[PBE0-D3(BJ)] gas-phase reaction Si(NMe2)3(Me-amd) → Si(NMe2)3 + Me-amd, Me-amd: N,N'-dimethylacetamidinato: shortest Si-N distance to the leaving ligand in the reactant = 1.751 Å, longest Si-N distance to the leaving ligand in the reactant = 3.955 Å, total Wiberg-Mayer bond order to the leaving ligand = 0.79, relaxed force constant of the bond that breaks = 362 N/m, Bader charge on the leaving ligand in the reactant = -0.80 e, electronic dissociation energy to unrelaxed fragments = 428 kJ/mol